First-principles data

| formula | symmetry | system | method | remark | result |
|---|---|---|---|---|---|
| rutile SnO2 | P42/mnm | N on O's site, charge +2, spin 1/2, about C1 symmetry, nucleus: Sn with 5 O at 2.02 to 2.06 Å and 1 N at 2.25 Å, 2.25 Å from the atom with the most spin | DD-PBE0 on HSE06 geometries | this charge is never the stable one | N↑ − N↓ in the atom's Voronoi cell -0.004 electrons |
| gaseous SiMe3(NCO) | - | name: (isocyanato)trimethylsilane | r2SCAN-D4//ωB97X-D3(BJ) | not checked against measurements | vertical IP 9.73 eV; adiabatic ionization energy 9.35 eV |
| SiClF$_2$ adsorbed on the Si-terminated Mo$_3$Si(110) surface | - | - | rev-vdW-DF2 | - | net Bader charge of the adsorbate -0.44 e; change in work function due to adsorption of one adsorbate per 1.35 nm² 0.58 eV; highest unscaled harmonic adsorbate frequency ω$_{max}$ 834 cm⁻¹ |
| midpoint configuration between AbC AcB and AbC BaC in antiparallel-stacked bilayer SnS$_2$ | - | atomic planes listed from the bottom, A/B/C for anions and a/b/c for cations | rev-vdW-DF2 | not checked against measurements; sensitive to the choice of valence shells | stacking energy with respect to AbC AcB 19.23 meV per unit cell; perpendicular distance between facing atomic planes of neighbouring layers 3.082 Å |
| free pair of neutral nickel and copper atoms | - | lowest electronic state obtained, classical binary collision, repulsive part of the potential only, energy in the centre-of-mass frame | scalar-relativistic CCSD(T) | not checked against measurements; less sure, as one determinant describes the pair poorly | diffusion cross section at 100 eV 3.37 Å² |
| uncovered (110) face of molybdenum | - | C atom (in C6H16NSi; bonded to H, N and 2 C; one of 2 alike) of reacted SiH3(NiPr2) (split into C6H16NSi (on Mo) and H (on Mo)), at a coverage of 0.89/nm² | r2SCAN on r2SCAN+rVV10 geometries | other products may be lower | ground-state partial charge on C from Bader analysis 0.42 e |
| the reaction Ta(CH3)Cl* → TaCl* + CH3* on Al-terminated Al3Ta(110) | - | - | r2SCAN+rVV10//rev-vdW-DF2 | the same calculation in rev-vdW-DF2 missed its lab check; the saddle has no imaginary mode on a rigid slab | E$_{TS}$ − E$_{IS}$, with the adsorbed reactant as initial state 0.81 eV |
| asymmetric Σ3 [1$\bar{1}$0] tilt grain boundary with (11$\bar{1}$)/($\bar{1}$$\bar{1}$5) boundary planes in fcc Rh | - | - | PBEsol + Landauer transport | the same calculation in r2SCAN missed its lab check | RA 0.355 fΩ m²; 1 − T̄ for electrons incident from the (11$\bar{1}$) grain (T̄ = mean transmission probability) 42.8 %; 1 − T̄ for electrons incident from the ($\bar{1}$$\bar{1}$5) grain (T̄ = mean transmission probability) 46.6 %; Landauer conductance per unit area 1.260 ×10¹⁵ S/m² |
| reduced-density amorphous InGaZnO$_4$ (ρ = 5.24 g cm⁻³) | - | O atom (bonded to 1 In and 2 Ga; 2.85 Å from the defect) at an O vacancy holding two H (charge +2; as one H on metal and a hydroxyl; the missing O was bonded to 2 Ga and 2 Zn; nearest metals Ga at 1.8 Å, Ga at 1.9 Å, Zn at 2.6 Å, Zn at 3.4 Å and Zn at 3.6 Å) | HSE06 on r2SCAN geometries | such values missed their lab check; a learned potential made the glass; includes a lasting rearrangement of the glass | ¹⁷O quadrupole coupling C_Q (eQV_zz/h) 5.85 MHz |
| bixbyite In2O3 | Ia-3 | Ag on In's site, charge +2, on the In site with 6 O at 2.18 Å, atom: In with 6 O at 2.12 to 2.29 Å, 3.4 Å from the defect | r²SCAN | - | ground-state q$_{Bader}$(In) 1.93 e; Bader charge difference Δq of In (defective minus pristine crystal) 0.00 e |
| SiO$_2$(0001) (α-quartz, 9.7 geminal SiOH/nm²) | - | etch step (*O)SiF3 + H2(g) → *OH + SiHF3(g) (H2 breaking the last Si-O back bond; once the site has reacted with 1 HF), simulation box with 1.44 nm² in-plane area | transition-state theory on RPBE//r2SCAN+rVV10 | r2SCAN+rVV10 missed its lab check on barriers | log10 of the reaction rate per free site in s⁻¹ from the gas phase at 1 Torr and 25 °C -37.6; log10 of the reaction rate per free site in s⁻¹ from the gas phase at 1 Torr and 250 °C -20.2; log10 of the reaction rate per free site in s⁻¹ from the gas phase at 1 Torr and 600 °C -11.0 |
| hydroxylated α-Al$_2$O$_3$ (0001) facet with bridge-bonded OH at a surface concentration of 15.3/nm² | - | Hf atom (bonded to 4 O, and to O of the surface) of intact adsorbed Hf(OiPr)4, at a coverage of 0.73/nm² | r2SCAN ΔSCF on r2SCAN+rVV10 geometries | its lab check passed, but had no case like this; its calibration, in a metal, may not carry over; less sure for a transition metal in a compound | binding energy E$_b$ of the hafnium 4f7/2 level with respect to the vacuum level of the surface without adsorbates (calibrated to one measured line) 20.73 eV |
| the reaction CH3CH2CH2* → CH3CHCH2* + H* on Al-terminated RuAl(100) | - | - | r2SCAN+rVV10//rev-vdW-DF2 | not checked against measurements | energy change of the surface reaction, each species adsorbed on its own 0.73 eV |
| interstitial boron impurity at a Σ5 [001](210) symmetric tilt boundary in NiAl (CsCl structure) | - | segregant areal density 2.73 nm^-2 | r²SCAN | - | nearest-neighbour B–Ni spacing (minimum) 2.04 Å; nearest-neighbour B–Al spacing (minimum) 2.18 Å; Q$_{Bader}$ of solute B -1.28 e; expansion normal to the boundary relative to the clean boundary 0.11 Å |
| Sc/Sb co-substituted rutile TiO$_2$ (1 Sc and 1 Sb per 8 f.u., each replacing one Ti) | - | minimum-energy configuration among those examined, no residual stress, sp. gr. C2/m | r2SCAN+rVV10 | not checked against measurements | fraction of O character at the top of the valence band 0.98; fractional contribution of titanium to the conduction band edge 0.78; fractional contribution of oxygen to the conduction band edge 0.14; fractional contribution of antimony to the conduction band edge 0.07 |
| β-Si3N4(0001) with 6.0 NH2 and 6.0 NH per nm² | - | Si atom (in C5H15N2Si; bonded to 2 N and C, and to N of the surface) of the adsorbed product of the step N-H* + SiMe2(NMe2)2 → N-SiMe(NMe2)2* + CH4, coverage 0.67 per nm² | PBEsol ΔSCF on r2SCAN+rVV10 geometries | not checked against measurements; the product may have lower forms | Si 2p3/2 BE shift vs. Si bonded to 2 N and 2 C in Me2Si(NMe2)2(g) -0.98 eV |